Simulation summary

compound	symmetry	system	theory	remark	result
ZrTi<sub>2</sub>CuCd<sub>2</sub>	I4/mmm	-	PBEsol	-	lowest optical phonon at the zone centre (negative if imaginary) 68.61 cm⁻¹
B<sub>2</sub>NP	P-4m2	at p = 2 GPa	vdW-DF3-opt2	without LO-TO splitting	highest zone-center phonon 910 cm⁻¹